Computed values

[r2SCAN meta-GGA] BaGe2Ni2 in Cmcm, no. 63: average Bader volume per Ba atom = 27.4 Å3, average Bader volume per Ni atom = 15.2 Å3, average Bader volume per Ge atom = 22.5 Å3
[r2SCAN+rVV10] AgSb2TeS3 in R-3m: average Bader volume per Ag atom = 21.2 Å3, average Bader volume per Sb atom = 20.4 Å3, average Bader volume per Te atom = 38.5 Å3, average Bader volume per S atom = 26.3 Å3
[r2SCAN meta-GGA] Fe3TiV2 in P4/mmm, no. 123: ρλ along the worst axis = 9.65 ×10⁻¹⁶ Ω m², transport spin polarisation = 49 %
[r2SCAN+U] Fe2O5Ti in Cmc21, no. 36: Ti–O nearest-neighbor distance = 1.83 Å, Fe–O nearest-neighbor distance = 1.90 Å